First-principles data

BEEF-vdW gives Al2CaB2O7 in R-3c (remark: doubtful) a harmonic average of the effective mass of holes over crystal directions of 4.619 m0.

LDA gives a (100) slab of Al2Cu5Si in I4/mmm (9.4 Å film) a workfunction of 4.76 eV.

r2SCAN+rVV10+SOC predicts that Pb substituting for In (Pb_In) in Sn3In in I4/mmm (1 in 8) (remark: doubtful) has an energy of substitution of 0.02 eV.

mBEEF gives Au substituting for Ag in IrAg2Zn8 in Immm (1 in 8) an electronic DOS in a window of about ±0.4 eV centered on the Fermi energy of 0.254 states/eV per atom.

LDA gives Y2MgS3 in P-3m1 (remark: doubtful: it includes the strain energy of another functional's geometry) a heat of formation of -2.02 eV/atom.

HISS predicts that the (100) surface of CaIn2Ga2 in I4/mmm (9.1 Å film) (remark: doubtful: it includes the strain energy of another functional's geometry) has a surface energy σ of 0.58 J/m^2.

r2SCAN+rVV10 predicts that a (100) slab of NiMnP in P4/nmm (8.4 Å film) has a surface energy σ of 1.68 J/m^2.

r²SCAN gives Ga substituting for Mn (Ga_Mn) in Mn2K2RbF7 in I4/mmm (1 in 4) (remark: not the ground state; doubtful) a total magnetic moment per cell of 14 Bohr magnetons.